With r2SCAN, we obtain for C14 Laves phase ZrRu₂ a formation energy of -0.40 eV/atom.
With r²SCAN+rVV10, we obtain for rhombohedral Cd₂GeTe₂Se (R3m) a bulk modulus of 45 GPa.
Calculations on triclinic CuBeSi₃As₅ (P1) with r2SCAN yield a calculated band gap of 0.89 eV.
Calculations on TlSrMg3V3O12 (C2/c) (temperature: 300) with Boltzmann equation in the hybrid HSE06 yield a mean lattice thermal conductivity at 300 K by the Boltzmann equation in HSE06 of 1.43 W/(m K), a lattice thermal conductivity in its worst direction at 300 K by the Boltzmann equation in HSE06 of 1.17 W/(m K), a ratio of the best direction's lattice thermal conductivity to the worst's at 300 K by the Boltzmann equation in HSE06 of 1.52, a mean width of the phonons, as a share of their frequency, in HSE06 at 300 K of 3.7 % and a share of the lattice thermal conductivity that is tunnelling between modes at 300 K by the Boltzmann equation in HSE06 of 43.63 %.
Calculations on orthorhombic Cu₂Se₃(101) (Fdd2) with r²SCAN+rVV10 (remark: perhaps lowered by a distortion) yield a surface energy of 0.24 J/m2.
Calculations on tetragonal Ag₂Zn₂ThSiO₄(AsO₄)₂ (I4₁/acd) with r2SCAN yield a volume of 12.2 Å³/atom.
Calculations on tetragonal LiGa₂AsTe₂ (I4̄m2) (bands: hse06, direction: fastest, kelvin: 300, field: 100, length: 50) with ensemble Monte Carlo (on r²SCAN's valleys corrected by HSE06) yield an electron mobility along the field by Monte Carlo of 1400 cm²/(V s).
With r2SCAN, we obtain for triclinic Ca₆La₆ScGa₆Al₆Hf₆SbO₄₈ (P1) a bulk modulus of 137 GPa.